Within one-shot HSE06 on r²SCAN+rVV10 orbitals and geometries, an isolated slab with 8 metal-atom layers built from bulk ferroelectric Pca21 ZrO$_2$ in the (011) orientation (polar c axis, 1×2 supercell, 3 F⁻ adsorbed on the positive surface and as many O replaced by F on the negative surface per 76 Å² cell) (remark: not checked against measurements; it may have no barrier to the lower form; only metastable; the k-mesh can miss a band edge) is found to have an electron affinity from the bulk CBM at the positive polar surface of 2.61 eV and a depth of the bulk conduction band minimum below the vacuum level of the negative polar face of 2.18 eV. the gas-phase reaction C6H6 → cyclo[CCHCHCHCHCH] + H was studied in PBE0-D3(BJ), where its reaction enthalpy Δ$_r$H at T = 298 K equals 457.0 kJ mol⁻¹ and its molar reaction entropy at 298 K, 1 bar equals 135 J/(mol K).